Simulation summary

According to DFT-HSE06, HfAuZn4 [P6/mmm] (remark: doubtful: it includes the strain energy of another functional's geometry) has a ΔE$_f$ of -0.21 eV/atom. At the DFT-PBEsol level, La$_2$NiVO$_6$ [R$\bar{3}$] (at 3 gigapascals) shows a DOS within ~0.2 eV of E$_F$ of 0.488 states/eV per atom, a near-E$_F$ spin polarization of -99.91 % and a maximum site-projected spin moment of 1.387 μ_B. At the LAK level, PtPd2Te3Se3 [R3] (remark: doubtful: it includes the strain energy of another functional's geometry) shows a ΔE$_f$ of -0.24 eV/atom. At the SevenNet-0 (machine-learned potential) level, NiRu$_7$ [Fm$\bar{3}$m] shows a bulk modulus B$_0$ of 277 GPa. At the DFT-HSE06 level, Mg$_6$MnAs$_2$ [P$\bar{6}$2m] (under uniaxial strain of -1.5% in the [0001] direction) shows a calculated bandgap of 0.00 eV. At the HSE06+D3 level, Mg$_2$Ga$_2$S$_5$ [P$\bar{3}$m1] ((0001)-plane biaxial strain: +1%) shows an atomic volume of 20.3 A^3/atom. At the r2SCAN+D3(BJ) level, NbSn$_2$SSe$_5$ [P3m1] shows a lattice parameter a of 3.694 Å, a unit-cell parameter c of 18.43 Å, a density of 5.774 g/cm^3, a mean nearest-neighbour (NN) spacing of 2.643 Å, a shortest bond length from Nb to its first coordination sphere of 2.638 Å and a first-shell Nb bond distance (max.) of 2.640 Å. According to PET-OMAD-S (machine-learned potential), AgAlZrSe$_4$ [I$\bar{4}$] has an elastic tensor component C$_{44}$ of 12.67 GPa, a Voigt-Reuss-Hill Poisson ratio ν$_{VRH}$ of 0.335, a longitudinal wave speed c$_L$ in a polycrystal of 2.759 km/s, a v$_t$ (polycrystal) of 1.375 km/s and a θ$_D$^el of 153.5 K. At the DFT (LDA) level, C$_6$Cl$_2$As$_2$S$_4$ [P2$_1$/c] (remark: doubtful: it includes the strain energy of another functional's geometry) shows a ΔE$_f$ of 0.17 eV/atom. According to HSE03, TiAgCu$_2$ [Pmm2] has a calculated bandgap of 0.00 eV. According to DFT-PBEsol, BaMg2Cu3 [P4/mmm] has a calculated bandgap of 0.00 eV. According to HSEsol, In$_2$ZrCl$_6$ [P$\bar{3}$1m] (at 3 gigapascals) has a calculated bandgap of 2.23 eV. At the PBE+U level, Fe4TiSnO8 [I-4m2] shows a ΔE$_f$ of -2.06 eV/atom. According to DFT-HSE06, K$_2$CaTa$_2$O$_7$ [I4/mmm] has an average electron effective mass of 0.45 m₀. At the TASK level, Nb$_6$Mo [C2/m] shows a DOS within ~0.2 eV of E$_F$ of 1.111 states/eV per atom. According to rev-vdW-DF2, LiCdI$_3$ [C2/m] has a m$_h$* (harmonic average over directions) of 0.734 m₀. At the DFT (LDA) level, SnBr$_2$ [P$\bar{3}$m1] shows an atomic volume of 31.4 A^3/atom. According to vdW-DF, NiAg$_2$CuO$_4$ [P2/m] (remark: doubtful: it includes the strain energy of another functional's geometry) has a ΔE$_f$ of -0.53 eV/atom. According to MACE-MPA-0 (machine-learned potential), RhCo$_2$Cu$_2$Al$_5$ [C2/m] has a polycrystalline shear modulus in the Voigt-Reuss-Hill approximation of 64.63 GPa, an E$_{Hill}$ of 167.2 GPa, a Voigt-Reuss-Hill Poisson ratio ν$_{VRH}$ of 0.293, a longitudinal wave speed c$_L$ in a polycrystal of 6.133 km/s, a v$_t$ (polycrystal) of 3.316 km/s and a θ$_D$^el of 461.2 K. At the DFT (LDA) level, MnIrO4 [P2/m] (+2% biaxial strain in the (100) plane) shows a DOS within ~0.2 eV of E$_F$ of 0.510 states/eV per atom, a near-E$_F$ spin polarization of 29.71 % and a maximum site-projected spin moment of 2.731 μ_B. According to r2SCAN+D3(BJ), NaC9H7O7 [P-1] (-1.5% uniaxial strain along [001], other dimensions held) (remark: without LO-TO splitting) has a highest phonon wavenumber at q = 0 (without LO–TO splitting) of 3585 1/cm. At the r2SCAN+D3(BJ) level, Ca$_2$MnO$_3$Br [P4/nmm] (remark: not the ground state) shows an elastic tensor component C$_{13}$ of 29.01 GPa, an elastic tensor component C$_{33}$ of 47.57 GPa, an elastic tensor component C$_{44}$ of 28.25 GPa, a maximum site-projected spin moment of 3.341 μ_B and a Voigt-Reuss-Hill Poisson ratio ν$_{VRH}$ of 0.229. According to DFT-r2SCAN, Cs$_4$CdZnSn$_2$ [C2/m] has a calculated min. direct gap of 0.645 eV. According to DFT-r2SCAN, Cu3CoPtNi [P4mm] has a net spin moment of 0.37 μB/atom. According to r2SCAN+D3(BJ), Pb$_4$H$_6$Cl$_{10}$Si$_4$ [P$\bar{1}$] has a ΔE$_f$ of -0.50 eV/atom. At the DFT-HSE06 level, ordered Cs$_{1.5}$Rb$_{1.5}$Bi [P3m1] (+1.6% equibiaxial strain in (0001), other strain components zero) shows a calculated min. direct gap of 0.401 eV, an elastic strain energy of 2.076 meV atom⁻¹ and a mean in-plane normal stress in the tension-positive convention of 0.364 GPa. According to revTPSS, HfMnRhCo [F$\bar{4}$3m] has a DOS within ~0.2 eV of E$_F$ of 0.404 states/eV per atom, an average Fermi velocity of 3.655 10⁵ m/s, a near-E$_F$ spin polarization of 55.23 % and a maximum site-projected spin moment of 3.572 μ_B. According to TM, Y$_2$MnS$_4$ [Cmc2$_1$] (ferromagnetic (001) planes stacked antiferromagnetically) has a calculated min. direct gap of 0.369 eV. According to SevenNet-0 (machine-learned potential), In$_4$NAs$_3$ [Pmm2] ((001)-plane biaxial strain: +1.5%) has an elastic strain energy of 1.921 meV atom⁻¹ and a mean in-plane normal stress in the tension-positive convention of 0.768 GPa. At the DFT-PBEsol level, ordered AlP$_{0.5}$Sb$_{0.5}$ [I$\bar{4}$2d] (under uniaxial strain of -0.8% in the [100] direction) (remark: doubtful) shows an average electron effective mass of 0.37 m₀. At the DFT-PBEsol level, Fe$_2$Rh$_5$Pt [I4/mmm] shows a net spin moment of 0.94 μB/atom. According to r2SCAN+D3(BJ), C$_8$H$_8$N$_2$O$_2$ [C2/c] (at 1.5 gigapascals) (remark: without LO-TO splitting) has a highest phonon wavenumber at q = 0 (without LO–TO splitting) of 3223 1/cm.